a-GaZnO (Ga:Zn = 1:2), Zn atom (neighbours O at 1.90, 1.95 and 2.02 Å; H at 1.66 Å; nearest metal Zn at 2.81 Å; 1.66 Å from the defect) at an O vacancy holding one H (charge +1; as H on metal; the missing O was bonded to 4 Zn; nearest metals Zn at 1.7 Å, Zn at 2.0 Å, Zn at 2.2 Å, Zn at 2.7 Å and Zn at 3.2 Å) by r2SCAN ΔSCF (remark: not checked against measurements; a learned potential made the glass; without the cell's charged background, about 0.2 eV higher per unit of positive charge) -> zinc 2p core-level binding energy minus its mean value in the film without defects 0.35 eV